DFT results

We ran MACE-MPA-0+D3(BJ) (machine-learned potential) on Cs2KIrO6 (Fm-3m) and found that its GH is 18.79 GPa, its VRH Young's modulus is 49.62 GPa, its C11 is 82.29 GPa, its C12 is 27.88 GPa, its C44 is 14.61 GPa and its polycrystalline Poisson's ratio ν (Hill average) is 0.320.